Computed values

RPBE ΔSCF on r²SCAN+rVV10 geometries run on clean NiSi(010) (Pnma setting, b the shortest axis), surface Si atom (bonded to 4 Ni and Si, and to Pt of the adsorbate; 0.1 Å below the adsorbate-free surface's top heavy atom) beside reacted Pt(MeCp)Me3 (split into C2H6Pt (on Ni and Si), C6H7 (on Ni and Si) and CH3 (on Si)), surface coverage 0.89 nm⁻² (remark: its lab check passed, but had no case like this; the thin slab distorts; the surface is metastable, as it has a lower form; other products may be lower) finished: Si 2p3/2 core-level binding energy (CLBE, Fermi-level reference, aligned to one measured peak) = 99.66 eV, Si 2p3/2 chemical shift referenced to the substrate's own Si 2p3/2 line = -0.01 eV
r²SCAN ΔSCF on r²SCAN+rVV10 geometries run on Si(100)-(2×1) with every dimer capped by one NH2 and one H, the NH2 groups aligned on one side of the row, surface Si atom (bonded to H and 2 Si, and to C of the adsorbate; 1.6 Å below the adsorbate-free surface's top heavy atom) beside reacted hexafluoroacetylacetone (enol) (inserted into a surface Si-Si bond), surface coverage 0.85 nm⁻² (remark: its lab check passed, but had no case like this; other products may be lower) finished: EB(Si 2p3/2) (adsorbate-free surface E_vac = 0, calibrated to one experimental line) = 104.09 eV, Si 2p3/2 chemical shift referenced to the substrate's own Si 2p3/2 line = 0.85 eV, initial-state contribution to the Si 2p3/2 core-level shift relative to the substrate peak = 0.42 eV, Si 2p3/2 final-state shift vs. the substrate line = 0.43 eV